Simulation summary

r²SCAN run on Ni5Os2 in C2/c, (110) facet, NM calculation finished: WF = 4.69 eV
r2SCAN+DMFT at 600 K with a fixed double counting run on Co5Ru3 in Cmmm finished: change in resistivity ρ on lowering the assumed scattering rate from Γ to Γ/10 = 62 %
r²SCAN run on cubic Hf3N4 finished: shear modulus = 117 GPa, elastic modulus (E) = 297 GPa
r2SCAN+U run on columbite-type NiNb2O6, (011) facet (remark: perhaps lowered by a distortion) finished: surface energy per unit area = 1.09 J m-2
HSE06 run on SrO2 in Immm finished: a-axis lattice thermal conductivity at 300 K (BTE, HSE06) = 4.77 W m⁻¹ K⁻¹, lattice thermal conductivity κb at 300 K from HSE06 BTE calculations = 4.13 W m⁻¹ K⁻¹, lattice part of the thermal conductivity parallel to c at 300 K (Boltzmann transport theory, HSE06 hybrid DFT) = 6.63 W m⁻¹ K⁻¹, phonon mean free path at 50% cumulative lattice thermal conductivity at 300 K (BTE, HSE06) = 21.5 nm, isotopically pure mean κL at 300 K (HSE06, BTE) = 5.18 W m⁻¹ K⁻¹, 4-phonon scattering normalised by total scattering for heat-transporting modes at 300 K (phonon Boltzmann equation, HSE06 hybrid DFT) = 31.7 %
r²SCAN run on SiS2 in Fdd2, gap: HSE06, wavelength: 589, thickness: 500 finished: computed EP at the smallest direct gap = 0.04 eV
r²SCAN run on Ag5Cr2F12 in P-1 finished: compression modulus = 46 GPa
G0W0 with spin-orbit coupling run on kesterite Ag2ZnSnTe4 finished: computed band gap Eg = 0.72 eV
r²SCAN run on SrThN2 in R-3m finished: static dielectric constant κ = 58.0
r2SCAN+rVV10 run on CdIn4As4Se in R3m finished: largest principal value of the r2SCAN BTE lattice thermal conductivity tensor at 300 K = 10.82 W m⁻¹ K⁻¹
r²SCAN run on La3GaSe6 in Cmc21 finished: ΔHf = -1.94 eV per atom
HSE06 run on Cd5Te4S in R3m finished: computed band gap Eg = 1.13 eV
r²SCAN run on Na4GaAl2Si3O12Br in Cc, (111) facet finished: surface energy per unit area = 1.05 J m-2
G0W0 with the Bethe-Salpeter equation (from r2SCAN) run on LiBS3 in P21/c (remark: estimated for the indirect exciton, with the direct one at 3.11 eV) finished: computed optical energy gap from BSE on top of G0W0 = 2.89 eV
r2SCAN+rVV10 run on Ba4Sn9Bi3 in R3m finished: magnetic moment per atom = 0.00 μ_B/atom
r2SCANh run on BaPb(BO3)2 in R-3 finished: magnetic moment per atom = 0.00 μ_B/atom